Computed values

WMoSe2Te2 in P3m1, +1% biaxial strain in the (0001) plane
functional: rev-vdW-DF2
strain normal to the (0001) plane: -0.462 %

ordered CuCl0.5Br0.5 in P3m1, (0001) in-plane biaxial strain of -0.8%
functional: GGA-PBE
strain normal to the (0001) plane: 0.763 %

LiNbO3-type MgSiO3, (0001) in-plane biaxial strain of -1.2%
functional: GGA-PBE
strain normal to the (0001) plane: 0.674 %

Ga3PAs2 in P3m1, (0001) in-plane biaxial strain of +1.5%
functional: GGA-PBE
strain normal to the (0001) plane: -0.603 %

titanium oxide TiO2 in P3121, (0001) in-plane biaxial strain of -1%
functional: GGA-PBEsol
strain normal to the (0001) plane: 1.311 %

SbVSe4 in P63/mmc, (0001) in-plane biaxial strain of -2.4%
functional: PBE+D3(BJ)
strain normal to the (0001) plane: 3.022 %

MgGeN2 in P3m1, (0001) in-plane biaxial strain of +1.6%
functional: GGA-PBEsol
strain normal to the (0001) plane: -0.785 %

8H-ZnS, (0001) in-plane biaxial strain of -1.6%
functional: r2SCAN meta-GGA
strain normal to the (0001) plane: 0.972 %

Sn3Ge2C in P3m1, (0001) in-plane biaxial strain of -1.2%
functional: rev-vdW-DF2
strain normal to the (0001) plane: 0.293 %

titanium tantalum carbide TiTaC2 in R3m, (0001) in-plane biaxial strain of -1%
functional: GGA-PBE
strain normal to the (0001) plane: 0.938 %

MoSiC2 in P3m1, +1.5% biaxial strain in the (0001) plane
functional: r2SCAN meta-GGA
strain normal to the (0001) plane: -0.927 %

ordered Cd0.5Zn0.5S in P3m1, (0001) in-plane biaxial strain of +4.5%
functional: GGA-PBE
strain normal to the (0001) plane: -3.004 %

wurtzite AlSb in P63mc, +1% biaxial strain in the (0001) plane
functional: GGA-PBE
strain normal to the (0001) plane: -0.432 %

HfZrVRe3 intermetallic in P63mc, (0001) in-plane biaxial strain of +3%
functional: GGA-PBE
strain normal to the (0001) plane: -2.937 %

berlinite AlPO4, (0001) in-plane biaxial strain of +1%
functional: GGA-PBE
strain normal to the (0001) plane: -0.297 %

hafnium zirconium selenide Hf2ZrSe6 in P-3m1, (0001) in-plane biaxial strain of -1.2%
functional: PBE+D3(BJ)
strain normal to the (0001) plane: 0.466 %